Computed values

## alpha-Si<sub>3</sub>N<sub>4</sub>, B on the Si site, 6c Wyckoff site, 4 N neighbors, mean distance 1.73 Å
DD-RSH-CAM results
remark: this charge state isn't settled
distance from the B atom to its nearest neighbour, N (charge +1): 1.55 Å
displacement of the B atom from the lattice site (charge +1): 0.10 Å
distance from the B atom to its nearest neighbour, N (charge 0): 1.58 Å
displacement of the B atom from the lattice site (charge 0): 0.09 Å
distance from the B atom to its nearest neighbour, N (charge -1): 1.60 Å
displacement of the B atom from the lattice site (charge -1): 0.01 Å